r2SCAN meta-GGA gives SnFeNb6 (Pm-3) a Nb 4d orbital occupancy per atom of 4.3, an occupied Nb 4d band centre relative to EF of -1.96 eV, a Fe 3d orbital occupancy per atom of 6.5, an occupied Fe 3d band centre relative to EF of -2.64 eV, a Sn 5s orbital occupancy per atom of 1.2 and an occupied Sn 5s band centre relative to EF of -8.64 eV.